DFT results

Within PET-OMat-S (machine-learned potential), Nb₃Cr₃Ga₂ (R32, No. 155) is found to have a Hill shear modulus of 61.00 GPa, a Young's modulus E in the Hill approximation of 162.7 GPa, a highest Γ-point phonon frequency of the simulation cell of 242.5 cm^-1 and a ΔE_mix vs. Pm3̄n Cr₃Ga and Pm3̄n Nb₃Ga of 53.62 meV per atom.
Within SevenNet-0 (machine-learned potential), ordered RuP₀.₅As₀.₅ (Pmn2₁, No. 31) is found to have a Hill shear modulus of 36.71 GPa and a Young's modulus E in the Hill approximation of 101.6 GPa.
Within PBEsol+D3, ordered BaSe₀.₅S₀.₅ (P4/mmm, No. 123) is found to have a Hill shear modulus of 24.63 GPa, a Young's modulus E in the Hill approximation of 62.25 GPa, a ΔE_mix vs. Fm3̄m BaS and Fm3̄m BaSe of 12.39 meV per atom, a ν_VRH of 0.264, a polycrystalline longitudinal sound velocity of 3.982 km/s and a vt (polycrystal) of 2.255 km/s.
Within PET-OMat-S (machine-learned potential), Zn₅SSe₂Te₂ (Cm, No. 8) is found to have a Hill shear modulus of 25.41 GPa, a Young's modulus E in the Hill approximation of 65.39 GPa, a ν_VRH of 0.287, a polycrystalline longitudinal sound velocity of 4.080 km/s, a vt (polycrystal) of 2.232 km/s and an elastic-constant Debye temperature TD of 252.9 K.
Within PET-OMAD-S (machine-learned potential), Al₈P₃As₂Sb₃ (Pm, No. 6) is found to have a Hill shear modulus of 33.74 GPa, a Young's modulus E in the Hill approximation of 86.22 GPa, a highest Γ-point phonon frequency of the simulation cell of 412.2 cm^-1, a ν_VRH of 0.278, an empirical Vickers hardness estimate of 5.095 GPa and a polycrystalline longitudinal sound velocity of 5.552 km/s.
Within PET-OMat-S (machine-learned potential), Ti₂TaNiPd₂Ge₃ (Amm2, No. 38) is found to have a Hill shear modulus of 57.81 GPa, a Young's modulus E in the Hill approximation of 154.7 GPa, a highest Γ-point phonon frequency of the simulation cell of 266.4 cm^-1, a ΔE_mix vs. Amm2 Ti₂TaPd₃Ge₃ and Amm2 Ti₂TaNi₃Ge₃ of 0.672 meV per atom, a ν_VRH of 0.338 and a polycrystalline longitudinal sound velocity of 5.060 km/s.
PtNiAl₂ (Pmn2₁, No. 31) was studied in PET-OMat-S (machine-learned potential), where its Hill shear modulus equals 49.02 GPa, its Young's modulus E in the Hill approximation equals 132.4 GPa, its ν_VRH equals 0.350, its polycrystalline longitudinal sound velocity equals 4.828 km/s, its vt (polycrystal) equals 2.317 km/s and its elastic-constant Debye temperature TD equals 321.9 K.
CuAu-type NiPt was studied in MEAM (force field), where its Hill shear modulus equals 84.62 GPa and its Young's modulus E in the Hill approximation equals 226.3 GPa.
CsRbSnCl₆ (F4̄3m, No. 216) was studied in DFT (PBEsol), where its Hill shear modulus equals 6.39 GPa, its Young's modulus E in the Hill approximation equals 16.19 GPa, its highest Γ-point phonon frequency of the simulation cell equals 296.1 cm^-1, its ΔE_mix vs. Fm3̄m Cs₂SnCl₆ and Fm3̄m Rb₂SnCl₆ equals 1.525 meV per atom, its ν_VRH equals 0.267 and its polycrystalline longitudinal sound velocity equals 2.431 km/s.
Within PET-OMAD-S (machine-learned potential), AlIn₃P₂AsSb (Cm, No. 8) is found to have a Hill shear modulus of 26.13 GPa, a Young's modulus E in the Hill approximation of 68.06 GPa, a highest Γ-point phonon frequency of the simulation cell of 396.9 cm^-1, a ΔE_mix vs. Pm In₄P₂AsSb and Pm Al₄P₂AsSb of 8.674 meV per atom, a ν_VRH of 0.302 and an empirical Vickers hardness estimate of 3.946 GPa.
ordered Hg₀.₃₇₅Zn₀.₆₂₅Se (Pm, No. 6) was studied in MACE-MPA-0 (machine-learned potential), where its Hill shear modulus equals 18.28 GPa and its Young's modulus E in the Hill approximation equals 48.75 GPa.
Ge₃SnSi₂N₈ (Pm, No. 6) was studied in MACE-MPA-0 (machine-learned potential), where its Hill shear modulus equals 66.81 GPa, its Young's modulus E in the Hill approximation equals 176.3 GPa, its highest Γ-point phonon frequency of the simulation cell equals 924.1 cm^-1, its ΔE_mix vs. Pm Ge₃Si₃N₈ and Pm Ge₃Sn₃N₈ equals 23.67 meV per atom, its ν_VRH equals 0.320 and its empirical Vickers hardness estimate equals 10.09 GPa.